First-principles data

V_O + N near the interface of a-SiO2 on a-InGaZnO4 (at a depth of 6.3 Å in amorphous InGaZnO4 from interface 2) was studied in r²SCAN (remark: one site in one model; a metastable level in HSE06; the glass itself may hold the carrier; the same calculation in HSE06 missed its lab check), where its transition level above valence band of amorphous InGaZnO4 (+1/0) equals 1.28 eV and its transition level above valence band of amorphous InGaZnO4 (0/-1) equals 1.29 eV. The band of the Hf-Cl stretch of Cl bonded to Hf and La (one mode per cell) at the reacting site after the step HfCl4 → HfCl3* + Cl* on bare hexagonal La2O3(0001) (1.2 nm² cell) was studied in GGA-PBEsol (remark: not checked against measurements; other bonds also changed, which the equation doesn't show; the product may have lower forms; rough, from few k-points), where its infrared intensity (per cell, summed over both in-plane directions) equals 160 km/mol. Within HSE06 on r2SCAN+rVV10 geometries, a free-standing (011) slab of monoclinic (P21/c) HfO2 with 8 cation layers (1 × (2 N replacing 3 O) per surface in a 37 Å² cell) (remark: not checked against measurements) is found to have a change in ionisation energy from the bare film (from the bulk band edge, mean of both faces) of -1.10 eV. Within r2SCAN with semicore states, an O atom (bonded to 4 In at 2.09 to 2.28 Å) (the higher in coupling of 2 such) in amorphous oxide of In and Zn in the atomic ratio 5:1 (quenched structure 5, no defects) (remark: such values missed their lab check; a learned potential made the glass) is found to have a quadrupole coupling C_Q of ¹⁷O of 2.34 MHz. Within GGA-PBEsol, In and Gd co-doped wurtzite AlN (12.5% and 12.5% of cation sites, respectively) (zero external stress, single Al36In6Gd6N48 SQS cell, lowest-lying free (unconstrained) switching path found, 48-f.u. cell) (remark: not checked against measurements) is found to have a switching barrier of 74.0 meV per formula unit. H2(ads) on (Al,Co)-terminated CoAl(110) with preadsorbed Al (14.3 nm⁻²) (surface cell area 0.91 nm²) was studied in RPBE//rev-vdW-DF2 (remark: the same calculation in rev-vdW-DF2 missed its lab check on clean surfaces; an adsorbed state may be short-lived), where its adsorption energy (negative if bound) equals 0.00 eV. C incorporated on the P sublattice paired with a P vacancy (CP–VP) in InP (charge +1, spin 1/2, about Cs symmetry, nucleus: In with 3 P at 2.52 Å, 4.43 Å from the atom with the most spin, mean of 2 alike) was studied in HSE (remark: this charge is never the stable one; the isotropic part lacks core polarization), where its isotropic ¹¹⁵In hyperfine coupling a equals 88.8 MHz and its axial ¹¹⁵In hyperfine coupling b (A∥ = a + 2b) equals 37.2 MHz. Within harmonic transition-state theory on optB88-vdW//rev-vdW-DF2, the elementary step CH3CH(CH3)OH* → CH3C(CH3)OH* + H* on the Ru(0001) surface precovered by 3.1 Me-amd nm⁻² (1.59 nm² cell, Me-amd: N,N'-dimethylacetamidinate) (remark: the same calculation in rev-vdW-DF2 missed its lab check on clean surfaces' barriers; the barrier may be too high, as the path starts above the reactants' lowest state; may be too fast, as any rise to the separated fragments isn't counted) is found to have a log10 of the forward rate constant in s⁻¹ (200 °C) of -6.0, a log10 of the forward rate constant in s⁻¹ (300 °C) of -3.1, a log10 of the forward rate constant in s⁻¹ (400 °C) of -1.1 and a log10 of the reaction probability per collision from the gas (300 °C, if the layer doesn't block it) of -14.6. Within ωB97M-V/C-PCM//B3LYP-D4, the aqueous cleavage of the Zr-N bond of ZrF3-NH2 (a cluster model of the oxidised surface of a nitride of Zr) by H2O2 (keeping its O-O bond) (3 further explicit waters, etchant at 1 mol/L, a path on which the metal first binds the new group) (remark: this method missed its lab check; the change with temperature is unreliable; the metal has fewer neighbors than in many solids, so may react far more easily than its film; the metal may hold too few waters; ωB97M-V's barriers on metals are below measured ones) is found to have a log10 of the Eyring rate per bond in s⁻¹ (80 °C, 1 mol/L of etchant) of 5.9. Cu in an interstitial position (Cu_i) in cubic ordered AlSb0.75As0.25 (space group P-43m) (atomically ordered alloy) was studied in G0W0@r2SCAN + r2SCAN+rVV10 relaxation energies (remark: a lower state may be missing; spin-orbit coupling matters here, and is left out; less sure for a partly filled d or f shell; not converged with the cell's size; not checked against measurements), where its transition level above valence band (+1/0) equals 1.45 eV. AlH2(acac) adsorbed on Co(0001) (acac: acetylacetonate) was studied in detailed balance with unit sticking on rev-vdW-DF2 (remark: this method missed its lab check on binding energies; some starts fell apart, so it may be short-lived), where its log10 of the desorption rate constant in s⁻¹ (200 °C) equals -1.3, its log10 of the desorption rate constant in s⁻¹ (300 °C) equals 2.3 and its log10 of the desorption rate constant in s⁻¹ (400 °C) equals 4.8. Within harmonic transition-state theory on optB88-vdW//rev-vdW-DF2, BBr3(ads) → BBr2(ads) + Br(ads) on the W(110) surface (remark: the same calculation in rev-vdW-DF2 missed its lab check on barriers; the saddle is mainly another motion than the bond's breaking) is found to have a log10 of the backward rate constant in s⁻¹ (300 °C, per site at unit coverages) of -13.7. Within rev-vdW-DF2, the band of the bend of GeH bonded to Ge and two Si (2 modes per cell) at the reacting site before the step CH3* + H* → CH4(g) (at two bonded surface atoms (Ge-CH3 and Ge-H)) on H-terminated Si(110) (apart from the reaction site) (cell area 1.3 nm²) is found to have a harmonic wavenumber (intensity-weighted mean) of 554 cm-1. Li_i at the (0001) single Shockley SF (3,1) in hexagonal SiC (space group P6_3mc) (4H polytype, Zhdanov symbol read towards the Si-terminated face, charge state q = +1) was studied in HSE06 on r2SCAN geometries (VASP) (remark: not checked against measurements; uncertain by about 0.005 eV from the potential step across the fault), where its segregation energy (on the lowest site near the fault's middle, negative if bound, from the side of the polar fault on which the guest's energy is lower) equals 0.014 eV. Within r2SCAN with semicore states, an In atom (bonded to 6 O at 2.09 to 2.58 Å) in amorphous multicomponent oxide with In, Ga and Zn cations in a mole ratio of 3:1:1 (quenched structure 8, no defects) (remark: such values missed their lab check, which had only other elements; a learned potential made the glass) is found to have a quadrupole coupling C_Q of ¹¹⁵In of 189 MHz. A Si atom (bonded to O and 3 C) of intact adsorbed SiMe3(OEt) on hydroxylated monoclinic ZrO2(-111), with 4.5 bridging OH per nm² (coverage 0.75 per nm²) was studied in PBEsol ΔSCF on r2SCAN+rVV10 geometries (remark: its lab check passed, but had no case like this; a bond of the surface opens), where its core-level Si 2p3/2 binding energy (from the vacuum level of the adsorbate-free surface, calibrated to one measured line) equals 106.37 eV.